Calculated properties

compound & space group & system & method & result \\
\hline
Zr$_3$Co$_4$Si$_4$ & Immm & biaxial ε$_∥$ = -1.6%, (001) plane & r2SCAN & a 3.712 Å; b 6.323 Å; unit-cell edge length c 12.78 Å; volumetric mass density 6.883 g/cm^3; nearest-neighbor distance averaged over all atoms 2.420 Å; shortest bond length from Si to its first coordination sphere 2.302 Å \\
PbZnS$_2$ & I$\bar{4}$2d & - & PET-OMAD-S (machine-learned potential) & lowest ω$_{opt}$(Γ) (< 0 if imaginary) 39.09 cm^-1 \\
FeCo$_3$Pt$_2$Ni$_2$ & P$\bar{4}$m2 & under an applied pressure of 4 GPa & r2SCAN & volume 12.0 Å³ per atom \\
K2SrSb2O7 & I4/mmm & - & optB88-vdW & B$_0$ 88 GPa \\